PBEsol run on Mg2HgZnS4 [P3m1], Tl substituting for Hg, 1 in 4 (remark: doubtful: the moment doesn't fit the electron count, so bands are partly filled on this k-mesh) finished: total spin moment per cell = 0.556 μB, highest spin magnetic moment among all atomic sites = 0.108 μB